DFT results

a Si vacancy with 3 N in place of 3 C beside it near the interface of SiO2 on the polar faces of 4H-SiC (3.2 Å deep in 4H-SiC, interface 1, Si-face (0001) 4H-SiC/SiO2) was studied in HSE06 hybrid DFT (remark: one site in one model), where its net spin moment, q = 0 equals 1 Bohr magnetons and its largest local magnetic moment by Hirshfeld analysis, on C, charge state 0 equals 0.64 Bohr magnetons.